DFT (r2SCAN) gives an O vacancy with added F near the interface of SiO2 on the polar faces of 4H-SiC (0.9 Å into the amorphous SiO2 from interface 1, the Si face, (0001), of 4H-SiC against SiO2) (remark: one site in one model; the passivant doesn't stay bonded at the defect; not checked against measurements) a binding energy (positive if bound) relative to interstitial F 3.2 Å into the amorphous SiO2 (Fermi level at the CBM of 4H-SiC) of 0.71 eV.